First-principles data

## tetragonal CuGaAl (#129), (101) facet, 9.9 Å thick film
AM05 results
N(E) within ~0.2 eV of EF: 0.441 states/eV per atom

## La6AgIn5, (010)-oriented film, around 8 Å thick, {110} surface in the parent cubic setting, substitutional Sn on the outermost In sites
rMS-RPBEl results
N(E) within ~0.2 eV of EF: 1.146 states/eV per atom

## MgSc3Au2 (P4/mmm), (110) surface, 9.7 Å film
r2SCAN+SOC results
N(E) within ~0.2 eV of EF: 0.883 states/eV per atom

## L12 Mn3Sb (#221), (111) facet, 4.3 Å thick film
rev-vdW-DF2 results
N(E) within ~0.2 eV of EF: 1.145 states/eV per atom
near-EF spin polarization: -39.92 %
max. atomic spin moment ms: 3.053 Bohr magnetons

## Sc4Ir2Si, (0001)-oriented film, ca. 15 Å thick, in the ordered crystal's own setting, outermost Sc sites occupied by Ti
DFT (PBEsol) results
N(E) within ~0.2 eV of EF: 0.726 states/eV per atom
near-EF spin polarization: 0.22 %
max. atomic spin moment ms: 0.334 Bohr magnetons

## CaNbRh2, (110)-oriented film, thickness: approx. 9 Å, indexing: ordered cell
DFT-LDA results
N(E) within ~0.2 eV of EF: 0.845 states/eV per atom

## cubic Zr3Al2O (#213), (001) facet, 3.7 Å thick film
optPBE-vdW results
N(E) within ~0.2 eV of EF: 1.030 states/eV per atom

## MgSc5Se6 (C2/m), (010) surface, 11.5 Å film
GAM results
N(E) within ~0.2 eV of EF: 0.620 states/eV per atom

## Mg2Pd4Sn3 (C2/m), (110) surface, 7.8 Å film
r2SCAN+SOC results
N(E) within ~0.2 eV of EF: 0.395 states/eV per atom

## YRhPO (P4/nmm)
r2SCAN+rVV10 results
N(E) within ~0.2 eV of EF: 0.483 states/eV per atom

## tetragonal HfRuPdGa (#119), (100) facet, 10.5 Å thick film
r2SCAN meta-GGA results
N(E) within ~0.2 eV of EF: 0.508 states/eV per atom

## BaRh2GeP, (100) film, about 8 Å thick
HISS results
N(E) within ~0.2 eV of EF: 0.333 states/eV per atom